DFT results

Crystal, Symmetry, Case, Theory, Remark, Result, experiment
ordered CaAl2Se0.5S3.5, Pm, -, DFT (PBEsol), doubtful, mean electron effective mass 0.53 electron masses, -
Y2RuAgC, P4/mmm, -, r2SCAN meta-GGA, -, lattice constant a 4.986 Å; lattice constant c 3.876 Å; density 6.871 g/cm³; mean distance to the nearest neighbour 2.404 Å, -
LaNb2Ru3, P4/mmm, -, DFT (PBEsol), -, lowest optical phonon at the zone centre (negative if imaginary) 58.83 cm⁻¹, -
In4Al3P6Sb, Cm, shear strain of +4.5% between the [001] and [010] directions, HSE06 hybrid DFT, -, lowest optical phonon at the zone centre (negative if imaginary) 56.64 cm⁻¹, -
Na4H2O2BrCl, Pm, -, vdW-DF-C09, -, formation energy -1.7 eV per atom, -
Co8SnGe, C2/m, -, DFT (PBEsol), -, longitudinal speed of sound in a polycrystal 5.397 km/s; transverse speed of sound in a polycrystal 2.784 km/s; elastic Debye temperature 397.5 K, -
LuGaAl2S6, R3m, -, DFT (PBEsol), -, lowest optical phonon at the zone centre (negative if imaginary) 20.87 cm⁻¹, -
ordered MgTe0.5Se0.5, P4/mmm, superlattice with a 1 + 1 repeat, DFT (PBEsol), -, formation energy -1.0 eV per atom, -
In3Al2NAs4, Imm2, -, HSE06 hybrid DFT, -, density of states within about 0.2 eV of the Fermi level 0.009 states/eV per atom, -
Y2Pt2Ag, Immm, -, PET-OMat-S (machine-learned potential), -, formation energy -1.0 eV per atom, -
MgNbRuNi, F-43m, -, r2SCAN meta-GGA, -, density 7.878 g/cm³; mean distance to the nearest neighbour 2.667 Å; lattice constant a 6.158 Å; mean distance from the Ru site to its 8 nearest neighbours 2.667 Å, -
OsRu3Se8, R-3, -, DFT-LDA, doubtful: it includes the strain energy of another functional's geometry, energy of mixing from RuSe2 and OsSe2 in the Pa-3 structure -0.944 meV/atom, -
RbIrS2, R3m, -, r2SCAN meta-GGA, -, formation energy -0.8 eV per atom, -
InAu2Sb, Pm, -, DFT (PBEsol), -, lowest optical phonon at the zone centre (negative if imaginary) 36.81 cm⁻¹, -
Cu2HgSiSe4, I-42m, -, r2SCAN meta-GGA, -, density 6.192 g/cm³; mean distance to the nearest neighbour 2.381 Å; lattice constant a 5.754 Å; lattice constant c 10.88 Å; mean distance from Se to its 4 nearest neighbours 2.456 Å, "Cu2HgSiSe4 (wurtz-stannite, Pmn21): density 6.248 g/cm³ (300 K, X-ray)"
ordered WS1.5Te0.5, Pm, -, rVV10, -, volume 21 Å³ per atom, -
Pd4AuSn, C2/m, "ε_[001] = +0.75%, uniaxial", SOGGA, -, volume 16 Å³ per atom, -
Si2Ge3C, Imm2, -, r2SCAN-L, -, formation energy 0.3 eV per atom, -
Mg6AlSn, P4/mmm, -, DFT-LDA, -, density of states within about 0.2 eV of the Fermi level 0.418 states/eV per atom, -
Cs2H2S, I4/mmm, -, r2SCAN meta-GGA, -, formation energy -0.8 eV per atom, -
RhAl3S6, R-3, -, r2SCAN meta-GGA, -, lattice constant a 6.008 Å; lattice constant c 16.82 Å; density 3.565 g/cm³; mean distance to the nearest neighbour 2.382 Å; mean distance from Al to its 6 nearest neighbours 2.409 Å, -
ZrSn3S8, R-3m, -, HSE06+D3(BJ), -, mean electron effective mass 0.40 electron masses, -
La2Y2O4TeSe, Amm2, -, r2SCAN meta-GGA, -, volume 20 Å³ per atom, -
LaSbO4, Cmmm, -, DFT-LDA, -, lowest optical phonon at the zone centre (negative if imaginary) 69.75 cm⁻¹, -
zinc-blende BeS, F-43m, "+2% uniaxial strain along [110], other dimensions held", DFT (PBEsol), -, "energy relative to the unstrained cell 3.262 meV/atom; uniaxial stress, positive in tension 3.688 GPa", -
SrCa2MgO4, Cmmm, -, WC, -, hole mass (harmonic mean over directions) 0.851 m_e, -
PbZn3S4, P-43m, -, HSE06 hybrid DFT, -, theoretical band gap 1.6 eV, -
In2AlPSb2, P3m1, -, DFT (PBEsol), without LO-TO splitting, highest zone-center phonon frequency 407 cm⁻¹, -
Ca2InO3Cl, P4/nmm, -, r2SCAN+D3(BJ), -, lowest optical phonon at the zone centre (negative if imaginary) -154.4 cm⁻¹; mean electronic relative permittivity 3.594; long-wavelength refractive index (mean over directions) 1.896, -
Ga5N2PSbAs, Cm, -, PET-MAD-S 1.6 (machine-learned potential), -, lowest optical phonon at the zone centre (negative if imaginary) 64.48 cm⁻¹, -
Y5C, R-3m, -, optPBE-vdW, -, volume 28 Å³ per atom, -
cubic perovskite BaNbO3, -, under 10 GPa pressure, r2SCAN meta-GGA, -, density of states within about 0.2 eV of the Fermi level 0.232 states/eV per atom; shear modulus (Hill average) 110.2 GPa; Young's modulus (Hill average) 285.0 GPa; elastic constant C11 423.1 GPa; elastic constant C12 131.8 GPa; elastic constant C44 91.40 GPa, -